Calculated properties

Crystal, System, Functional, Remark, Result
*CHCCCHO → *CHCCCO + *H over Ir(100), -, harmonic transition-state theory on r2SCAN+rVV10//rev-vdW-DF2, the same calculation in rev-vdW-DF2 missed its lab check on barriers, "200 °C forward rate constant, log10(k/s⁻¹) 6.8; 300 °C forward rate constant, log10(k/s⁻¹) 8.1; 400 °C forward rate constant, log10(k/s⁻¹) 8.9; log10 of the reverse rate constant in s⁻¹ at 300 °C, per site at unit coverages 5.1"
SiFI3* dissociation to SiFI2* and I* on Mo/Si-terminated t-MoSi2(110), -, harmonic transition-state theory on RPBE//rev-vdW-DF2, it probably has a faster way to split, "200 °C forward rate constant, log10(k/s⁻¹) 9.6; 300 °C forward rate constant, log10(k/s⁻¹) 10.1; 400 °C forward rate constant, log10(k/s⁻¹) 10.5; log10 of the reverse rate constant in s⁻¹ at 300 °C, per site at unit coverages 3.3; log10 of the reaction probability per incident gas molecule at 300 °C 0.0"
dissociation of adsorbed CH3CH(CH3)OH into CH3CH(CH3)O* and H* on Ru(0001) bearing 2.9 trimethylenemethane per nm², "1.02 nm² cell, tmm: trimethylenemethane", harmonic transition-state theory on optB88-vdW//rev-vdW-DF2, "the same calculation in rev-vdW-DF2 missed its lab check on clean surfaces' barriers; may be too fast, as any rise to the separated fragments isn't counted", "200 °C forward rate constant, log10(k/s⁻¹) 1.8; 300 °C forward rate constant, log10(k/s⁻¹) 3.4; 400 °C forward rate constant, log10(k/s⁻¹) 4.5; common logarithm of the reaction probability per surface collision from the gas phase at 300 °C, layer blocking not included -8.6"
"H abstraction from the hfac ligand, Rh(hfac)(CO)2* → Rh(CF3C(O)CC(CF3)O)(CO)2* + H*, on B-covered Rh(111) (23.5 nm⁻²)", "1.57 nm² cell, hfac: hexafluoroacetylacetonate", harmonic transition-state theory on rev-vdW-DF2, "this method missed its lab check on clean surfaces' barriers; the surface itself rearranges; the layer has a lower arrangement that the search missed; the barrier may be too high, as the path starts above the reactants' lowest state; the layer rearranges into a higher form than its reference, and a lower one may exist; the search may have missed a lower arrangement of the layer; only an estimate, as no saddle converged; may be too fast, as any rise to the separated fragments isn't counted", "200 °C forward rate constant, log10(k/s⁻¹) -5.3; 300 °C forward rate constant, log10(k/s⁻¹) -1.9; 400 °C forward rate constant, log10(k/s⁻¹) 0.6"
SiH(CH3)3* → Si(CH3)3* + H* on Mo(110) precovered with 10.7 Si/nm², 1.12 nm² surface supercell, harmonic transition-state theory on optB88-vdW//rev-vdW-DF2, "the same calculation in rev-vdW-DF2 missed its lab check on clean surfaces' barriers; may be too fast, as any rise to the separated fragments isn't counted", "200 °C forward rate constant, log10(k/s⁻¹) 9.8; 300 °C forward rate constant, log10(k/s⁻¹) 10.2; 400 °C forward rate constant, log10(k/s⁻¹) 10.5; log10 of the reaction probability per incident gas molecule at 300 °C -0.9"
surface decomposition of CH2OH* to CHOH* + H* on the Al termination of Ni2Al3(10-11), -, harmonic transition-state theory on optB88-vdW//rev-vdW-DF2, the same calculation in rev-vdW-DF2 missed its lab check on barriers, "200 °C forward rate constant, log10(k/s⁻¹) -2.3; 300 °C forward rate constant, log10(k/s⁻¹) 0.5; 400 °C forward rate constant, log10(k/s⁻¹) 2.5; log10 of the reverse rate constant in s⁻¹ at 300 °C, per site at unit coverages 2.6"
the reaction CH3CNHCH3* → CH3CNHCH2* + H* on Co/Si-terminated CoSi2(110), -, harmonic transition-state theory on rev-vdW-DF2, this method missed its lab check on barriers, "200 °C forward rate constant, log10(k/s⁻¹) 4.7; 300 °C forward rate constant, log10(k/s⁻¹) 6.1; 400 °C forward rate constant, log10(k/s⁻¹) 7.2; log10 of the reverse rate constant in s⁻¹ at 300 °C, per site at unit coverages 5.5"
the reaction Cu(CH3CH(CH2)CH3)* + H* → Cu* + CH3CH(CH3)CH3* on Al/Cu-terminated θ-CuAl2(101), -, harmonic transition-state theory on r2SCAN+rVV10//rev-vdW-DF2, "the same calculation in rev-vdW-DF2 missed its lab check on barriers; a bond is so stretched that an adsorbate may be little more than its pieces; the barrier may be far too high, as the path may not begin at the reactant's lowest pose; the path may not begin at the reactant's pose", "log10 of the forward rate constant in s⁻¹ at 200 °C, per site at unit coverages 0.4; log10 of the forward rate constant in s⁻¹ at 300 °C, per site at unit coverages 2.7; log10 of the forward rate constant in s⁻¹ at 400 °C, per site at unit coverages 4.2"
reaction AlH2(EtCp)* → AlH2* + (EtCp)* on Al/Ru-terminated RuAl(110), -, harmonic transition-state theory on RPBE//rev-vdW-DF2, "an adsorbate's ring lies on the surface, and has nearly left its metal; close to its periodic image, so may depend on the cell's size; the barrier may be too low, as DFT didn't follow the whole path", "200 °C forward rate constant, log10(k/s⁻¹) 1.9; 300 °C forward rate constant, log10(k/s⁻¹) 3.9; 400 °C forward rate constant, log10(k/s⁻¹) 5.3"
surface reaction ScI3(ads) → ScI2(ads) + I(ads) on Al/Sc-terminated Al3Sc(111) initially covered with 10.3 H adatoms per nm², 1.16 nm² surface supercell, harmonic transition-state theory on rev-vdW-DF2, "this method missed its lab check on clean surfaces' barriers; the barrier may be too high, as the path starts above the reactants' lowest state; the saddle has no imaginary mode on a rigid slab; may be too fast, as any rise to the separated fragments isn't counted", "200 °C forward rate constant, log10(k/s⁻¹) 3.6; 300 °C forward rate constant, log10(k/s⁻¹) 5.1; 400 °C forward rate constant, log10(k/s⁻¹) 6.1; common logarithm of the reaction probability per surface collision from the gas phase at 300 °C, layer blocking not included 0.0"
TaF5* + H* → TaF4* + HF* at the Al-terminated (110) facet of Al3Ta with 17.2 H per nm² already preadsorbed, 1.4 nm² surface supercell, harmonic transition-state theory on RPBE//rev-vdW-DF2, "the surface itself rearranges; the barrier may be too high, as the path starts above the reactants' lowest state; the layer rearranges into a higher form than its reference, and a lower one may exist; the search may have missed a lower arrangement of the layer; may include a further rebuilding of the surface; only an estimate, as no saddle converged; may be too fast, as any rise to the separated fragments isn't counted", "log10 of the forward rate constant in s⁻¹ at 200 °C, per site at unit coverages -34.6; log10 of the forward rate constant in s⁻¹ at 300 °C, per site at unit coverages -26.5; log10 of the forward rate constant in s⁻¹ at 400 °C, per site at unit coverages -20.8"
Si3H8(a) → SiH3SiH2SiH2(a) + H(a) on Si-terminated Mo3Si(110) predosed to a coverage of 5.9 I atoms/nm², 1.35 nm² surface supercell, harmonic transition-state theory on optB88-vdW//rev-vdW-DF2, "the same calculation in rev-vdW-DF2 missed its lab check on clean surfaces' barriers; it may split as it lands; the barrier may be far too high, as the top wasn't joined to the reactant; getting through the layer probably has a higher barrier; no saddle, as the path falls straight to the products", "200 °C forward rate constant, log10(k/s⁻¹) 0.4; 300 °C forward rate constant, log10(k/s⁻¹) 2.3; 400 °C forward rate constant, log10(k/s⁻¹) 3.6"
the reaction Pt(PF3)* → Pt* + PF3* on Si-terminated PtSi(011) (axes b < a < c) precovered with 12.7 Pt per nm², 1.58 nm² cell, harmonic transition-state theory on r2SCAN+rVV10//rev-vdW-DF2, "the same calculation in rev-vdW-DF2 missed its lab check on clean surfaces' barriers; the surface itself rearranges; the layer rearranges into a lower form than its reference; an adsorbed state may be short-lived; the layer has a lower arrangement that the search missed; the barrier may be far too high, as the path may not begin at the reactant's lowest pose; counts from the reactant's rearranged layer; the top may be too high, as its layer is in a higher form than the reactant's; the layer is metastable; only an estimate, as no saddle converged", "200 °C forward rate constant, log10(k/s⁻¹) 7.6; 300 °C forward rate constant, log10(k/s⁻¹) 8.3; 400 °C forward rate constant, log10(k/s⁻¹) 8.9"
the reaction Hf(cyclo[C(CH2)CHCHCHCH])* → Hf* + cyclo[C(CH2)CHCHCHCH]* on Si-terminated HfSi(210) (axes b < c < a), -, harmonic transition-state theory on r2SCAN+rVV10//rev-vdW-DF2, the same calculation in rev-vdW-DF2 missed its lab check on barriers, "200 °C forward rate constant, log10(k/s⁻¹) -20.4; 300 °C forward rate constant, log10(k/s⁻¹) -14.5; 400 °C forward rate constant, log10(k/s⁻¹) -10.4; log10 of the reverse rate constant in s⁻¹ at 300 °C, per site at unit coverages 4.5"
reaction Ti(CH3)* → Ti* + CH3* on Si/Ti-terminated Ti5Si3(0001), -, harmonic transition-state theory on r2SCAN+rVV10//rev-vdW-DF2, "the same calculation in rev-vdW-DF2 missed its lab check on barriers; run without spin, with rev-vdW-DF2's change with spin added; the program warned about an electronic state", "200 °C forward rate constant, log10(k/s⁻¹) 4.7; 300 °C forward rate constant, log10(k/s⁻¹) 6.1; 400 °C forward rate constant, log10(k/s⁻¹) 7.1; log10 of the reverse rate constant in s⁻¹ at 300 °C, per site at unit coverages 2.4"
reaction Ti(CH3NCH2)(N(CH3)2)* → Ti(N(CH3)2)* + CH3NCH2* on Al-terminated Al3Ti(110) precovered with 8.6 C per nm², 1.4 nm² surface supercell, harmonic transition-state theory on optB88-vdW//rev-vdW-DF2, "the same calculation in rev-vdW-DF2 missed its lab check on clean surfaces' barriers; the surface itself rearranges; the layer rearranges into a higher form than its reference, and a lower one may exist; the layer has a lower arrangement that the search missed; the barrier may be too high, as the path starts above the reactants' lowest state; may include a further rebuilding of the surface", "200 °C forward rate constant, log10(k/s⁻¹) -3.1; 300 °C forward rate constant, log10(k/s⁻¹) -0.2; 400 °C forward rate constant, log10(k/s⁻¹) 1.9"
the reaction cyclo[C(CH)CCCHCH]* → CHCCHCHCC* on Al-terminated D023-ZrAl3(110), -, harmonic transition-state theory on rev-vdW-DF2, this method missed its lab check on barriers, "200 °C forward rate constant, log10(k/s⁻¹) -3.3; 300 °C forward rate constant, log10(k/s⁻¹) -0.4; 400 °C forward rate constant, log10(k/s⁻¹) 1.6; log10 of the reverse rate constant in s⁻¹ at 300 °C 4.7"
reaction Hf(NH2)Cp2Cl* → Hf(NH2)Cp2* + Cl* on Hf/N-terminated HfN(100), -, harmonic transition-state theory on r2SCAN+rVV10//rev-vdW-DF2, the same calculation in rev-vdW-DF2 missed its lab check on barriers, "200 °C forward rate constant, log10(k/s⁻¹) 10.4; 300 °C forward rate constant, log10(k/s⁻¹) 10.7; 400 °C forward rate constant, log10(k/s⁻¹) 11.0"
*CH3N(CH3)CHCH2 → *N(CH3)2 + *CH2CH on the Al-terminated (100) facet of NiAl, -, harmonic transition-state theory on RPBE//rev-vdW-DF2, -, "200 °C forward rate constant, log10(k/s⁻¹) 5.5; 300 °C forward rate constant, log10(k/s⁻¹) 7.1; 400 °C forward rate constant, log10(k/s⁻¹) 8.2; log10 of the reverse rate constant in s⁻¹ at 300 °C, per site at unit coverages 0.3; log10 of the reaction probability per incident gas molecule at 300 °C -1.8"
the reaction CH3N(C)CHCH(O)N(CH2)CH3* → CH3N(C)CHCH(O)N(CH)CH3* + H* on Co(0001), -, harmonic transition-state theory on rev-vdW-DF2, this method missed its lab check on barriers, "200 °C forward rate constant, log10(k/s⁻¹) 7.2; 300 °C forward rate constant, log10(k/s⁻¹) 8.3; 400 °C forward rate constant, log10(k/s⁻¹) 9.1; log10 of the reverse rate constant in s⁻¹ at 300 °C, per site at unit coverages 6.0"
Ti(CH2)Cl3–H bond-breaking step Ti(CH3)Cl3* → Ti(CH2)Cl3* + H* on Si-terminated C54-TiSi2(111) with 17.6 H nm⁻² preadsorbed, 1.36 nm² surface supercell, harmonic transition-state theory on RPBE//rev-vdW-DF2, "the surface itself rearranges; the layer rearranges into a higher form than its reference, and a lower one may exist; it may split as it lands; the layer has a lower arrangement that the search missed; the search may have missed a lower arrangement of the layer; may include a further rebuilding of the surface; may be too fast, as any rise to the separated fragments isn't counted; the reactant is unbound in this method, so this means little", "200 °C forward rate constant, log10(k/s⁻¹) -2.0; 300 °C forward rate constant, log10(k/s⁻¹) 0.6; 400 °C forward rate constant, log10(k/s⁻¹) 2.5"
reaction Ni(dmap)2* → Ni(dmap)* + dmap* on Ni/Si-terminated NiSi(111), dmap: 1-dimethylamino-2-propoxide, harmonic transition-state theory on RPBE//rev-vdW-DF2, -, "200 °C forward rate constant, log10(k/s⁻¹) 10.7; 300 °C forward rate constant, log10(k/s⁻¹) 11.0; 400 °C forward rate constant, log10(k/s⁻¹) 11.2; log10 of the reverse rate constant in s⁻¹ at 300 °C, per site at unit coverages 3.8; log10 of the reaction probability per incident gas molecule at 300 °C 0.0"